r2SCAN+rVV10 with HSE06 band edges gives arsenic on the aluminum site in cubic ordered AlSb$_{0.25}$As$_{0.75}$ in P$\bar{4}$3m a (+2/+1) thermodynamic transition level above the valence band edge of 0.37 eV, a (+2/+1) thermodynamic transition level below the conduction band edge of 0.99 eV, a (+1/0) thermodynamic transition level above the valence band edge of 0.81 eV and a (+1/0) thermodynamic transition level below the conduction band edge of 0.55 eV.

DD-RSH-CAM predicts that Ca vacancy in Ca3HfZr2N6 in C2/m (site 2a at 0 0 0) has a (+2/-2) thermodynamic transition level above the valence band edge of 0.30 eV and a (+2/-2) thermodynamic transition level below the conduction band edge of 1.24 eV.

DFT-r2SCAN gives a (10$\bar{1}$0) slab of trigonal ordered Mg$_{0.5}$Zn$_{0.5}$S in P3m1 (ZnS termination above MgS, from the bulk band edges) a conduction band minimum below the vacuum level of 3.99 eV.

DFT-HSE06 predicts that a fluorine-for-oxygen substitution in trigonal Ca$_{2}$MgO$_{3}$ in P$\bar{3}$m1 (Wyckoff 2d, x = 1/3, y = 2/3, z = 0.85) has a (+1/0) thermodynamic transition level above the valence band edge of 5.68 eV and a (+1/0) thermodynamic transition level below the conduction band edge of 0.05 eV.

r2SCAN+rVV10 with HSE06 band edges gives cadmium on the tellurium site in cubic ordered Mg$_{0.125}$Cd$_{0.875}$Te in F$\bar{4}$3m (16e site at (0.62, 0.62, 0.62), most favorable growth conditions for the defect) a ΔE$_{f}$(q = +2) with the Fermi energy at the VBM of 0.22 eV, a ΔE$_{f}$(q = +1) with the Fermi energy at the VBM of 1.17 eV, a ΔE$_{f}$(q = 0) with the Fermi energy at the VBM of 2.15 eV, a ΔE$_{f}$(q = -1) with the Fermi energy at the VBM of 3.75 eV and a ΔE$_{f}$(q = -2) with the Fermi energy at the VBM of 5.77 eV.

DFT-HSE06 gives a (10$\bar{1}$0) slab of trigonal Ba$_{3}$CaBi$_{2}$O$_{9}$ in P$\bar{3}$m1 (a half layer of O termination above BaBiO, 2 O and BaCaO, from the bulk band edges) a conduction band minimum below the vacuum level of 4.72 eV.

DFT-r2SCAN gives a (0001) slab of rhombohedral Ba$_{4}$Mn$_{3}$ScO$_{12}$ in R$\bar{3}$m (3 O termination above Ba and Mn) a workfunction of 4.64 eV.

DFT-HSE06 gives a (100) slab of tetragonal ordered Mg$_{0.5}$Zn$_{0.5}$Se in P$\bar{4}$m2 (ZnSe termination above MgSe, from the bulk band edges) a conduction band minimum below the vacuum level of 3.86 eV.

DFT-r2SCAN gives the (010) surface of Sc2CrB6 in Pbam (ending in half a plane of B over half a plane of B and B) a workfunction of 4.41 eV.

DFT-HSE06 predicts that hydrogen in an interstitial position in hexagonal BaGeSi$_{3}$O$_{9}$ in P$\bar{6}$c2 has a (+1/-1) thermodynamic transition level above the valence band edge of 4.36 eV and a (+1/-1) thermodynamic transition level below the conduction band edge of 1.64 eV.

DFT-HSE06 predicts that tin on the nitrogen site in spinel Sn$_{3}$N$_{4}$ has a (+3/+2) thermodynamic transition level above the valence band edge of 1.57 eV, a (+3/+2) thermodynamic transition level below the conduction band edge of 0.07 eV, a (+2/+1) thermodynamic transition level above the valence band edge of 1.60 eV, a (+2/+1) thermodynamic transition level below the conduction band edge of 0.03 eV, a (+1/0) thermodynamic transition level above the valence band edge of 1.64 eV and a (+1/0) thermodynamic transition level below the conduction band edge of 0.00 eV.

DFT-r2SCAN gives a configurationally random alloy of Nb$_{0.5}$V$_{0.5}$Pt$_{2}$ in Immm an average NN distance d(V–V) of 2.64 Å, an average V–Nb nearest-neighbor distance of 2.78 Å, an average V–Pt nearest-neighbor distance of 2.77 Å, an average NN distance d(Nb–Nb) of 2.92 Å and an average Nb–Pt nearest-neighbor distance of 2.78 Å.